Relaxed structures from a DFT study of As on Si's site next to Ga on Si's site in SiC (P63mc)

They can include metastable forms and reference structures, such as a clean host or a free molecule. Learned potentials proposed many of the starting structures, and made any amorphous part.

A periodic cell (AsC80GaSi78), relaxed in HSE06:
160
Lattice="-6.1455 10.6444 0 7.6819 -2.6611 -10.0561 -12.2911 -5.3222 0" pbc="T T T"
Si -4.605 -7.977 -10.053
Si -6.141 -5.319 -10.053
Si -4.611 -2.66 -10.055
Si -9.218 0 -10.053
Si -6.149 -0.005 -10.054
Si -3.073 -0.003 -10.054
Si -7.684 2.659 -10.054
Si 1.54 2.657 -10.052
Si 4.608 2.657 -10.053
Si -0.023 -5.33 -10.047
Si 1.518 -2.627 -10.043
Si 4.628 -2.625 -10.042
Si 3.073 -0.001 -10.049
Si -4.629 2.641 -10.048
Si -1.516 2.642 -10.05
As -3.073 5.309 -10.045
Si 0.022 5.315 -10.043
C -6.134 -5.303 -8.169
C -3.07 -5.319 -8.172
C -7.686 -2.662 -8.168
C -4.613 -2.655 -8.17
C -1.558 -2.66 -8.172
C 1.445 -2.61 -8.206
C 4.701 -2.607 -8.205
C -9.219 0.001 -8.169
C -6.15 -0.005 -8.169
C -3.076 0.001 -8.171
C -0.009 0.012 -8.172
C 3.071 -0.003 -8.167
C -4.619 2.645 -8.17
C -10.733 2.664 -8.17
C -7.676 2.662 -8.17
C -1.53 2.651 -8.171
C 1.536 2.661 -8.169
C -3.075 5.225 -8.168
C -6.145 5.325 -8.17
C -0.002 5.325 -8.167
Si -4.607 -6.206 -7.544
Si -6.145 -3.541 -7.542
Si -3.082 -3.544 -7.544
Si -0.01 -3.531 -7.548
Si -7.686 -0.891 -7.542
Si -4.611 -0.886 -7.542
Si -1.539 -0.886 -7.544
Si 1.521 -0.888 -7.547
Si 4.624 -0.884 -7.548
Si -9.212 1.777 -7.542
Si -6.151 1.765 -7.54
Si -3.073 1.771 -7.542
Si 0.001 1.771 -7.54
Si 3.071 1.769 -7.541
Si -7.682 4.437 -7.542
Si -4.624 4.414 -7.534
Si -1.525 4.417 -7.534
Si 1.536 4.436 -7.539
Ga -3.073 7.124 -7.517
Si 0.009 7.115 -7.546
C -7.683 -6.211 -5.652
C -10.758 -0.886 -5.651
C -7.685 -0.887 -5.65
C -1.538 -0.886 -5.652
C 1.534 -0.889 -5.651
C -12.293 1.778 -5.651
C -9.218 1.776 -5.651
C -6.146 1.775 -5.65
C -3.074 1.776 -5.651
C -10.754 4.437 -5.652
C -7.681 4.437 -5.653
C -6.146 7.099 -5.651
C -9.221 -3.549 -5.65
C -6.147 -3.546 -5.649
C -3.075 -3.546 -5.65
C -4.611 -0.885 -5.65
C -0.003 1.775 -5.65
C -4.608 4.436 -5.648
C -1.542 4.438 -5.649
C -3.074 7.097 -5.531
Si -6.15 -5.326 -5.037
Si -7.686 -2.662 -5.034
Si -4.61 -2.66 -5.034
Si -1.532 -2.66 -5.034
Si -9.222 0.001 -5.032
Si -6.148 0.002 -5.032
Si -3.072 0.002 -5.033
Si 0.003 -0.002 -5.032
Si 3.071 -0.005 -5.035
Si -13.834 2.658 -5.011
Si -10.758 2.661 -5.032
Si -7.682 2.664 -5.032
Si -4.609 2.663 -5.027
Si -1.537 2.665 -5.029
Si 1.534 2.661 -5.03
Si -9.217 5.322 -5.037
Si -6.144 5.328 -5.032
Si -3.074 5.333 -5.007
Si -0.004 5.328 -5.032
Si -4.604 7.981 -5.01
C -9.218 -5.324 -3.144
C -10.756 -2.661 -3.144
C -7.685 -2.662 -3.145
C -4.61 -2.662 -3.137
C -12.294 0.001 -3.144
C -9.223 0 -3.148
C -6.148 0.002 -3.145
C -3.071 0.003 -3.145
C 0.002 0 -3.146
C -13.819 2.665 -3.123
C -10.754 2.662 -3.144
C -7.681 2.664 -3.148
C -4.609 2.659 -3.141
C -1.537 2.663 -3.145
C -12.293 5.319 -3.148
C -9.214 5.32 -3.149
C -6.145 5.322 -3.143
C -3.075 5.31 -3.122
C -7.681 7.984 -3.143
C -4.62 7.988 -3.122
Si -10.753 -4.436 -2.516
Si -7.684 -4.439 -2.518
Si -12.292 -1.772 -2.516
Si -9.222 -1.773 -2.518
Si -6.153 -1.771 -2.538
Si -3.066 -1.769 -2.537
Si -13.83 0.886 -2.509
Si -10.758 0.887 -2.517
Si -7.689 0.891 -2.523
Si -4.609 0.888 -2.512
Si -1.528 0.892 -2.521
Si -15.364 3.546 -2.51
Si -12.289 3.545 -2.51
Si -9.217 3.544 -2.52
Si -6.144 3.548 -2.514
Si -3.072 3.544 -2.504
Si -10.754 6.196 -2.547
Si -7.679 6.209 -2.517
Si -4.608 6.21 -2.508
Si -6.145 8.874 -2.508
C -10.75 -4.434 -0.624
C -12.288 -1.771 -0.625
C -9.218 -1.771 -0.626
C -6.17 -1.76 -0.632
C -13.829 0.885 -0.618
C -10.758 0.888 -0.625
C -7.695 0.892 -0.643
C -4.609 0.885 -0.622
C -1.522 0.894 -0.64
C -15.363 3.549 -0.618
C -12.289 3.544 -0.62
C -9.22 3.546 -0.628
C -6.146 3.547 -0.623
C -3.072 3.543 -0.615
C -13.826 6.208 -0.624
C -10.754 6.17 -0.648
C -7.681 6.209 -0.623
C -4.61 6.209 -0.617
C -9.194 8.885 -0.63
C -6.147 8.875 -0.617
Si -10.757 -2.66 -0.001
Si -9.224 0.004 0
Si -7.683 2.661 0

A periodic cell (AsC80GaSi78), relaxed in DD-r2SCAN (15.1% exact exchange):
160
Lattice="-6.1389 10.6328 0 7.6736 -2.6582 -10.0475 -12.2777 -5.3164 0" pbc="T T T"
Si -4.6 -7.969 -10.043
Si -6.134 -5.313 -10.044
Si -0.023 -5.325 -10.037
Si -4.606 -2.658 -10.046
Si 1.517 -2.624 -10.032
Si 4.622 -2.622 -10.032
Si -9.208 -0.001 -10.044
Si -6.142 -0.005 -10.045
Si -3.07 -0.004 -10.045
Si 3.07 -0.002 -10.04
Si -4.625 2.637 -10.039
Si -1.514 2.638 -10.04
Si -7.676 2.655 -10.044
Si 1.539 2.654 -10.043
Si 4.603 2.654 -10.044
As -3.07 5.303 -10.034
Si 0.022 5.309 -10.034
C -6.127 -5.299 -8.162
C -3.067 -5.314 -8.165
C -7.677 -2.66 -8.161
C -4.608 -2.653 -8.163
C -1.556 -2.657 -8.165
C 1.445 -2.609 -8.198
C 4.694 -2.606 -8.197
C -9.209 0 -8.161
C -6.144 -0.006 -8.162
C -3.072 0 -8.164
C -0.009 0.012 -8.165
C 3.068 -0.003 -8.16
C -4.614 2.642 -8.162
C -1.528 2.647 -8.164
C -10.722 2.66 -8.163
C -7.668 2.658 -8.162
C 1.534 2.658 -8.161
C -3.072 5.221 -8.159
C -6.138 5.318 -8.163
C -0.002 5.318 -8.16
Si -4.602 -6.2 -7.537
Si -6.138 -3.539 -7.536
Si -3.078 -3.541 -7.537
Si -0.009 -3.527 -7.541
Si -7.678 -0.89 -7.534
Si -4.606 -0.886 -7.535
Si -1.537 -0.886 -7.537
Si 1.52 -0.888 -7.54
Si 4.619 -0.885 -7.541
Si -9.203 1.774 -7.535
Si -6.144 1.762 -7.533
Si -3.07 1.768 -7.535
Si 0.001 1.768 -7.533
Si 3.067 1.766 -7.534
Si -7.674 4.432 -7.535
Si -4.619 4.409 -7.527
Si -1.524 4.412 -7.527
Si 1.534 4.43 -7.532
Ga -3.07 7.116 -7.51
Si 0.007 7.107 -7.539
C -7.674 -6.205 -5.646
C -9.211 -3.545 -5.645
C -6.14 -3.543 -5.644
C -3.072 -3.543 -5.645
C -10.746 -0.886 -5.645
C -7.676 -0.886 -5.645
C -4.606 -0.885 -5.644
C -1.536 -0.885 -5.646
C 1.532 -0.889 -5.646
C -12.28 1.775 -5.646
C -9.208 1.773 -5.645
C -6.139 1.772 -5.645
C -3.071 1.773 -5.646
C -0.003 1.772 -5.644
C -10.743 4.431 -5.647
C -7.673 4.432 -5.648
C -4.603 4.431 -5.643
C -1.54 4.432 -5.644
C -6.139 7.091 -5.646
C -3.071 7.089 -5.528
Si -6.144 -5.321 -5.032
Si -7.678 -2.66 -5.029
Si -4.605 -2.658 -5.03
Si -1.531 -2.658 -5.029
Si -9.212 0.001 -5.027
Si -6.141 0.001 -5.027
Si -3.068 0.002 -5.027
Si 0.003 -0.003 -5.026
Si 3.068 -0.006 -5.029
Si -10.746 2.658 -5.027
Si -7.674 2.66 -5.027
Si -4.604 2.659 -5.022
Si -1.536 2.661 -5.024
Si 1.533 2.658 -5.025
Si -9.207 5.315 -5.032
Si -6.137 5.321 -5.027
Si -3.07 5.327 -5.003
Si -0.004 5.322 -5.027
Si -4.598 7.972 -5.006
Si -1.542 7.971 -5.007
C -9.208 -5.319 -3.141
C -10.744 -2.659 -3.141
C -7.677 -2.66 -3.142
C -4.605 -2.659 -3.134
C -12.281 0 -3.141
C -9.212 -0.001 -3.145
C -6.142 0.001 -3.142
C -3.068 0.002 -3.142
C 0.001 -0.001 -3.142
C -13.804 2.662 -3.12
C -10.743 2.658 -3.141
C -7.673 2.66 -3.145
C -4.605 2.656 -3.138
C -1.535 2.66 -3.142
C -12.28 5.313 -3.144
C -9.205 5.314 -3.146
C -6.138 5.316 -3.14
C -3.071 5.304 -3.119
C -7.673 7.975 -3.14
C -4.614 7.979 -3.119
Si -10.741 -4.432 -2.513
Si -7.675 -4.434 -2.516
Si -12.278 -1.771 -2.513
Si -9.212 -1.771 -2.515
Si -6.146 -1.769 -2.535
Si -3.063 -1.768 -2.534
Si -13.815 0.885 -2.506
Si -10.746 0.885 -2.514
Si -7.681 0.889 -2.52
Si -4.604 0.886 -2.509
Si -1.527 0.89 -2.518
Si -15.347 3.542 -2.507
Si -12.276 3.54 -2.508
Si -9.208 3.54 -2.517
Si -6.138 3.544 -2.511
Si -3.069 3.54 -2.502
Si -10.743 6.189 -2.544
Si -7.67 6.201 -2.514
Si -4.603 6.202 -2.505
Si -6.138 8.864 -2.505
C -10.738 -4.429 -0.623
C -12.275 -1.769 -0.623
C -9.208 -1.77 -0.625
C -6.164 -1.759 -0.631
C -13.814 0.883 -0.617
C -10.747 0.887 -0.624
C -7.686 0.89 -0.641
C -4.604 0.883 -0.62
C -1.521 0.892 -0.638
C -15.347 3.544 -0.616
C -12.276 3.54 -0.619
C -9.21 3.541 -0.627
C -6.139 3.542 -0.621
C -3.069 3.539 -0.614
C -13.811 6.201 -0.623
C -10.743 6.162 -0.647
C -7.673 6.202 -0.622
C -4.605 6.201 -0.616
C -9.183 8.875 -0.629
C -6.14 8.865 -0.616
Si -10.745 -2.658 0
Si -9.214 0.004 0.001
Si -7.675 2.657 0.001

A periodic cell (AsC80GaSi78), relaxed in r2SCAN:
160
Lattice="-6.1557 10.662 0 7.6947 -2.6655 -10.0772 -12.3115 -5.331 0" pbc="T T T"
Si -4.612 -7.991 -10.073
Si -6.151 -5.328 -10.074
Si -0.024 -5.34 -10.067
Si -4.619 -2.665 -10.075
Si -1.545 -2.662 -10.076
Si 1.521 -2.631 -10.062
Si 4.635 -2.629 -10.061
Si -9.233 -0.001 -10.073
Si -6.159 -0.006 -10.074
Si -3.078 -0.004 -10.075
Si -0.001 -0.001 -10.076
Si 3.078 -0.001 -10.069
Si -4.638 2.644 -10.068
Si -1.518 2.645 -10.07
Si -7.697 2.663 -10.074
Si 1.543 2.661 -10.072
Si 4.616 2.661 -10.073
As -3.078 5.318 -10.063
Si 0.023 5.323 -10.063
C -6.144 -5.313 -8.186
C -3.076 -5.328 -8.189
C -7.698 -2.667 -8.185
C -4.621 -2.66 -8.187
C -1.56 -2.664 -8.189
C 1.449 -2.616 -8.222
C 4.707 -2.613 -8.221
C -9.234 0 -8.186
C -6.161 -0.006 -8.186
C -3.081 0 -8.188
C -0.009 0.012 -8.189
C 3.076 -0.003 -8.185
C -4.627 2.649 -8.187
C -10.752 2.668 -8.187
C -7.689 2.666 -8.187
C -1.533 2.655 -8.188
C 1.538 2.665 -8.186
C -3.08 5.236 -8.179
C -6.155 5.333 -8.187
C -0.001 5.333 -8.184
Si -4.614 -6.217 -7.559
Si -3.086 -3.551 -7.559
Si -6.155 -3.548 -7.558
Si -0.008 -3.537 -7.563
Si -7.699 -0.893 -7.557
Si -4.619 -0.888 -7.558
Si -1.542 -0.888 -7.559
Si 1.524 -0.891 -7.562
Si 4.631 -0.887 -7.563
Si -9.228 1.779 -7.557
Si -6.161 1.767 -7.555
Si -3.079 1.773 -7.557
Si 0.001 1.773 -7.556
Si 3.076 1.771 -7.556
Si -7.695 4.444 -7.557
Si 1.539 4.442 -7.554
Si 0.007 7.126 -7.562
Si -4.632 4.421 -7.549
Si -1.528 4.423 -7.549
Ga -3.078 7.137 -7.532
C -7.696 -6.222 -5.663
C -9.237 -3.555 -5.661
C -6.157 -3.553 -5.66
C -3.08 -3.553 -5.662
C -10.776 -0.888 -5.662
C -7.697 -0.889 -5.662
C -4.618 -0.888 -5.661
C -1.541 -0.888 -5.663
C 1.536 -0.891 -5.663
C -12.314 1.78 -5.662
C -9.234 1.778 -5.662
C -6.156 1.777 -5.662
C -3.079 1.778 -5.663
C -0.003 1.777 -5.661
C -10.773 4.443 -5.664
C -7.694 4.444 -5.665
C -4.616 4.443 -5.659
C -1.544 4.444 -5.66
C -6.156 7.11 -5.663
C -3.08 7.108 -5.544
Si -6.161 -5.336 -5.046
Si -7.699 -2.667 -5.043
Si -4.618 -2.665 -5.044
Si -1.535 -2.665 -5.044
Si -9.237 0.001 -5.042
Si -6.158 0.001 -5.042
Si -3.077 0.002 -5.042
Si 0.003 -0.003 -5.041
Si 3.077 -0.006 -5.044
Si -10.776 2.665 -5.042
Si -7.695 2.667 -5.042
Si -4.616 2.667 -5.037
Si -1.54 2.668 -5.038
Si 1.537 2.665 -5.04
Si -9.232 5.33 -5.046
Si -6.154 5.336 -5.041
Si -3.079 5.342 -5.018
Si -0.003 5.336 -5.042
Si -4.611 7.994 -5.02
Si -1.546 7.993 -5.021
C -9.233 -5.333 -3.15
C -10.774 -2.666 -3.15
C -7.698 -2.667 -3.151
C -12.314 0 -3.151
C -9.238 -0.001 -3.154
C -6.158 0.001 -3.152
C -3.077 0.002 -3.151
C 0.001 -0.001 -3.152
C -10.772 2.665 -3.15
C -7.694 2.667 -3.155
C -1.54 2.667 -3.151
C -12.314 5.327 -3.154
C -9.23 5.328 -3.156
C -4.617 -2.667 -3.144
C -13.842 2.669 -3.13
C -4.617 2.663 -3.148
C -6.155 5.331 -3.149
C -3.08 5.318 -3.129
C -7.694 7.997 -3.15
C -4.627 8.001 -3.129
Si -10.772 6.206 -2.551
Si -10.771 -4.444 -2.521
Si -7.696 -4.446 -2.523
Si -12.312 -1.776 -2.52
Si -9.237 -1.776 -2.523
Si -6.163 -1.774 -2.543
Si -3.071 -1.773 -2.542
Si -13.853 0.887 -2.513
Si -10.776 0.888 -2.521
Si -7.702 0.891 -2.527
Si -4.617 0.889 -2.516
Si -1.531 0.893 -2.525
Si -12.31 3.55 -2.515
Si -9.233 3.55 -2.525
Si -3.078 3.55 -2.509
Si -15.389 3.552 -2.514
Si -6.155 3.553 -2.519
Si -7.692 6.218 -2.522
Si -4.615 6.219 -2.512
Si -6.155 8.888 -2.513
C -10.772 6.175 -0.65
C -10.768 -4.442 -0.625
C -12.309 -1.774 -0.625
C -9.234 -1.774 -0.627
C -6.184 -1.762 -0.634
C -13.852 0.886 -0.619
C -10.776 0.889 -0.626
C -7.707 0.893 -0.643
C -4.617 0.886 -0.622
C -1.525 0.895 -0.64
C -12.31 3.55 -0.621
C -3.077 3.549 -0.616
C -15.389 3.554 -0.618
C -9.235 3.551 -0.629
C -6.156 3.552 -0.623
C -13.849 6.218 -0.625
C -7.694 6.219 -0.624
C -4.618 6.218 -0.618
C -9.205 8.902 -0.632
C -6.157 8.889 -0.618
Si -10.775 -2.665 0
